First-principles data

Calculations on CH$_3$OH* dissociating to CH$_3$O* + H* on Ir(111) at 2.5 Me-amd/nm² (1.61 nm² cell, Me-amd: N,N'-dimethylacetamidinate) with RPBE//rev-vdW-DF2 (remark: it binds differently on the clean surface; the clean surface's cell may differ in width) yield an energy of the transition state less that on the clean surface, both relative to the gas of 0.11 eV.

Calculations on the reaction Ru(cymene)(tmm)* → Ru(CH2C(CH)CH2)(cymene)* + H* on Ru(0001) precovered with 5.0 O per nm² (1.59 nm² cell, cymene: p-cymene, tmm: trimethylenemethane) with rev-vdW-DF2 (remark: this method missed its lab check on clean surfaces' barriers; the barrier may be too low, as DFT didn't follow the whole path; the clean surface's value is doubtful) yield an energy of the transition state less that on the clean surface, both relative to the gas of 0.31 eV.

Calculations on the decomposition of *Al(CH$_3$)$_3$ to *Al(CH$_3$)$_2$ and *CH$_3$ on N(CH$_3$)$_2$-modified Mo(321) (N(CH$_3$)$_2$ coverage 3.6 nm⁻²) (supercell area of 1.11 nm²) with r2SCAN+rVV10//rev-vdW-DF2 (remark: the same calculation in rev-vdW-DF2 missed its lab check on clean surfaces' barriers; the layer rearranges into a higher form than its reference, and a lower one may exist; the clean surface's value is doubtful) yield an energy of the transition state less that on the clean surface, both relative to the gas of 1.87 eV.

Calculations on the reaction Rh(CH2CHCH2)(CO)2* → Rh(CH2CHCH)(CO)2* + H* on Rh(211) precovered with 7.5 NH per nm² (1.07 nm² cell) with optB88-vdW//rev-vdW-DF2 (remark: the same calculation in rev-vdW-DF2 missed its lab check on clean surfaces' barriers; the layer rearranges into a higher form than its reference, and a lower one may exist; it binds differently on the clean surface) yield an energy of the transition state less that on the clean surface, both relative to the gas of 2.79 eV.